First-principles data

surface reaction CH₃C(C)(CH₂)NH₂_ads → CH₃C(CH₂)NH₂_ads + C_ads over Pt(111) / rev-vdW-DF2 (remark: not checked against measurements) / reaction energy at infinite separation of the adsorbed species -0.49 eV
α-quartz SiO₂(0001) surface with 9.7 geminal OH groups per nm², etch step (*O)SiF3 + PF3(g) → *OPF2 + SiF4(g) (PF3 breaking the last Si-O back bond; once the site has reacted with 1 HF), simulation box with 1.44 nm² in-plane area / r²SCAN+rVV10 (remark: not checked against measurements; a better way to the gas may need less) / desorption energy E_des of the volatile product 0.32 eV
α-Al₂O₃(11̄02), hydroxylated with 4.1 singly coordinated (terminal) OH and 4.1 bridging OH per nm², ordered monolayer of the aminosilane C22H49NSi (O-H* + R-SiMe2(NMe2) → O-SiMe2R* + HNMe2, R = octadecyl), 2.05 molecules/nm², 1 per cell / r²SCAN+rVV10 on rev-vdW-DF2 geometries (remark: not checked against measurements) / energy change per molecule on reaction of the gas with the uncoated surface (negative if energy is released) -2.42 eV
cubic AlP, B dopant on a P site / r²SCAN with HSE06 band edges / charge-state transition level (0/+) referenced to the VBM 0.12 eV / charge-state transition level (0/+) under the CBM 2.16 eV
SnSSe monolayer (Se-Sn-S from the bottom) on ZrS₂, the upper layer displaced by 1/6 of the long diagonal of the cell relative to AbC CaB stacking, upper-case anion and lower-case cation sites, lettered from below, strained to a common lattice, AbC AbC located at 1/3 / r²SCAN+rVV10 (remark: not checked against measurements) / total energy referenced to the AbC AbC stacking order 43.99 meV per unit cell / interlayer spacing d (between the facing atomic planes) 3.427 Å / out-of-plane potential difference (top minus bottom, in vacuum) -211.6 mV
rutile SnO2 (P42/mnm), Rh on Sn's site, in its lowest form at each charge / r²SCAN (remark: the supercell may bias an open shell's anisotropy; not checked against measurements) / dΔE_f/dε for (001) in-plane biaxial strain (positive in tension), q = +1, εF = 0 at the VBM 99 meV/% / strain derivative of the defect formation energy under uniaxial tension along [100], charge state +1, Fermi level at the VBM 20 meV/%
Sc diffusion along the Σ5 (310)[001] symmetric tilt grain boundary in fcc Rh / GGA-PBEsol (remark: the same calculation in r2SCAN missed its lab check; may depend on the cell's width) / diffusion activation energy along [001], including any defect formation 2.25 eV / diffusion activation energy along [13̄0], including any defect formation 2.53 eV / activation energy in the easiest direction minus the bulk value -1.60 eV / difference between grain-boundary and bulk activation energies plus segregation energy (lowest-barrier direction) -2.48 eV
amorphous In-Zn-O with In:Zn = 1:3, In atom (bonded to 6 O; 3.23 Å from the defect) at an O vacancy holding two H (charge 0; as two H on metals; the missing O was bonded to 1 In and 3 Zn; nearest metals In at 2.0 Å, Zn at 2.1 Å, Zn at 2.1 Å, Zn at 2.3 Å and In at 3.3 Å) / HSE06 on r²SCAN geometries (remark: such values missed their lab check, which had only other elements; a learned potential made the glass) / indium-115 quadrupolar coupling C_Q 200 MHz
F-terminated wurtzite ZnO(101̄0) with 11.9 F/nm², ligand transfer F* + TiBr4 → Br* + TiFBr3, which hands Br to a top Zn atom (originally bonded to 4 F and 1 O), periodic surface cell, 1.34 nm² in area / transition-state theory on ωB97M-V//r²SCAN+rVV10 (remark: r2SCAN+rVV10 missed its lab check on barriers; a higher saddle may lie on the way; a ligand has nearly transferred in the adsorbed state; a lower path may exist; the barrier may be largely the molecule's release from another site; the surface is metastable, as it has a lower form) / log10(k/s⁻¹) from the adsorbed state at 150 °C 2.2 / log10(k/s⁻¹) from the adsorbed state at 250 °C 4.4 / log10(k/s⁻¹) from the adsorbed state at 350 °C 5.9
β-Si3N4(0001) with 6.0 NH2 and 6.0 NH per nm², band of the antisymmetric Si-C stretch of CH3 bonded to Si (mixed with the rock of CH3 bonded to Si; skeletal bend at Si bonded to two C and two N; the higher in wavenumber of 2 such; one mode per cell) at the reacting site after the step N-H* + SiMe3(NMe2) → N-SiMe2(NMe2)* + CH4, 1.5 nm² cell / r²SCAN+rVV10 (remark: not checked against measurements; the product may have lower forms) / absolute IR intensity A per cell (E-field perpendicular to the surface) 9.5 km/mol
the fourth intermediate in the aqueous cleavage of the Ge-O bond of Ge(OH)F2-OSiH3 (a cluster model of SiGe's oxide) by water, 3 further explicit waters, in pure water, associative path; at this point: adduct / B3LYP-D4/C-PCM / length of the Ge–O bond to the leaving group 2.079 Å
the reaction CHCHCHCHCCH* → CHCHCHCH* + CHC* on Hf/N-terminated HfN(100) / optB88-vdW//rev-vdW-DF2 (remark: the same calculation in rev-vdW-DF2 missed its lab check; a much lower path may exist) / Ea from the adsorbed reactant 1.24 eV
amorphous In-Zn oxide (In:Zn = 1:5), Zn atom (bonded to 4 O; 3.90 Å from the defect) at an O vacancy holding one H (charge -1; as H on metal; the missing O was bonded to 1 In and 3 Zn; nearest metals Zn at 1.6 Å, Zn at 1.9 Å, In at 2.1 Å, Zn at 2.5 Å and Zn at 3.1 Å) / LAK on r²SCAN geometries (remark: such values missed their lab check; a learned potential made the glass; it may ionize in a larger cell; metals trap two of the electrons, and in HSE06 such forms are almost never as stable as charge +1) / ⁶⁷Zn quadrupole coupling constant (C_Q) 24.3 MHz
nitrided SiO2 on the polar faces of 4H-SiC, Si atom (bonded to 2 O at 1.65 to 1.66 Å, 1 C at 2.07 Å and 1 Si at 2.46 Å; 1.4 Å from the defect's centre; 1.5 Å into the amorphous SiO2 from the interface at the C face (000-1) of 4H-SiC) at an O vacancy (charge 0; 2.3 Å into the amorphous SiO2 from the interface at the C face (000-1) of 4H-SiC) in a stack / HSE (remark: one small model of the interface) / q_IAO(Si) in the ground state 1.15 e
amorphous In-Ga-Zn oxide (In:Ga:Zn = 3:1:1), O atom (bonded to 3 In and 1 Ga; 3.98 Å from the defect) at interstitial H (charge -1; as H on metal; nearest metals In at 1.9 Å, In at 2.2 Å, Ga at 2.8 Å, Zn at 2.9 Å and In at 2.9 Å) / r²SCAN (remark: not checked against measurements; a learned potential made the glass; usually not the lowest form at this charge; without the cell's charged background, about 0.2 eV higher per unit of positive charge; with the core hole its sign may differ) / O 1s binding energy shift without final-state effects, relative to the O average in the defect-free film 0.05 eV / initial-state contribution to the O 1s binding energy shift, referenced to the same atom with no defect present -0.09 eV
a-InGaZnO₄ (6.9 OH/nm²), band of the O-H stretch of OH bonded to Ga (one mode per cell) at the reacting site before the step O-SnMe3* + H2O → O-SnMe2(OH)* + CH4 (earlier: SnMe4 binds at O-H and loses Me as CH4), computational cell 1.2 nm² in area / GGA-PBEsol (remark: one small patch, and a learned potential made the glass) / bond length averaged over the stretching bonds 0.971 Å
the gas-phase ion-pair formation e⁻ + Hf(NMe2)3(NSi2H6) → Hf(NMe2)2(NSi2H6)⁺ (rearranged) + NMe2⁻ + e⁻ / B2GP-PLYP-D3(BJ)//ωB97X-D3(BJ) (remark: not checked against measurements) / thermodynamic threshold (T = 0 K) 8.68 eV
GaMe3 adsorbed on fluorinated hexagonal La2O3(0001), with 15.0 F per nm², coverage 0.83 per nm², intact / ωB97M-V//r²SCAN+rVV10 (remark: not checked against measurements; one of several forms of this termination; the surface is metastable, as it has a lower form) / adsorption energy (negative if bound) -1.01 eV
trigonal Cu₂Al₃ (P3̄m1, No. 164), C at a vacancy of Cu near Cu on Al's site, replacing one 1a Al atom / RPBE (remark: not checked against measurements; may depend on the cell's size) / formation energy relative to that of interstitial C next to a vacancy of Al, vacancy on the 1an Al site -1.49 eV
amorphous indium gallium zinc oxide with an atomic ratio of In:Ga:Zn = 3:2:1, O atom (neighbours Ga at 1.85 Å (which has 4 O), Zn at 1.86 Å (4 O), In at 2.06 Å (5 O); 2.32 Å from the defect) at an O vacancy (charge +2; the missing O was bonded to 1 In, 2 Ga and 1 Zn; nearest metals In at 2.3 Å, Zn at 2.4 Å, Ga at 2.6 Å, Ga at 2.7 Å and Ga at 3.1 Å) / HSE06 ΔSCF on r²SCAN geometries (remark: not checked against measurements; a learned potential made the glass; without the cell's charged background, about 0.2 eV higher per unit of positive charge) / O 1s core-level shift (CLS) from the mean O binding energy in the pristine film 0.75 eV
O vacancy with 2 F added, near the interface between amorphous HfO₂ and the amorphous SiO₂ beneath it (model 2), 0.3 Å deep in a-HfO₂, measured from interface 1 / r²SCAN (remark: one site in one model; not checked against measurements) / total binding energy with respect to 2 isolated F atoms (positive = stable), with the charge state held at 0 11.55 eV / Eb relative to 2 free F atoms (positive if bound), EF at the CBM of a-HfO₂ 11.55 eV
Nb adatom on Co(0001), not reacted with the substrate / r²SCAN+rVV10 (remark: this method missed its lab check) / binding energy relative to the free atom (positive = bound) 5.51 eV
reaction Ru(Me-amd)2(CO)2* → Ru(Me-amd)(CO)2* + Me-amd* on Ru(10-15) precovered with 1.8 Me-amd per nm², 1.69 nm² cell, Me-amd: N,N'-dimethylacetamidinate / harmonic transition-state theory on RPBE//rev-vdW-DF2 (remark: the barrier may be far too high, as the path may not begin at the reactant's lowest pose; may be too fast, as any rise to the separated fragments isn't counted) / log₁₀ of the reaction probability per gas-surface collision at 300 °C, without blocking by the layer -21.6
gaseous TiEt4⁻, doublet, anion of: tetraethyltitanium / ωB97X-D3(BJ) / Hirshfeld charge of the titanium atom 0.39 e / Hirshfeld charge on each ethyl group -0.35 e / Hirshfeld spin on Ti 0.91 / Hirshfeld spin population on each ethyl ligand 0.02